{"formula": "FeCo3Ge", "sg": "Cmcm", "case": "(110) surface, 7.6 Å film", "xc": "HSE06", "calculated energy gap [eV]": 0.00}
{"formula": "BiMnCuSe3", "sg": "P21/m", "case": "(010)-oriented surface, 7.9 Å film", "xc": "HSE06", "remark": "not the ground state", "E_surf [J m⁻²]": 0.14}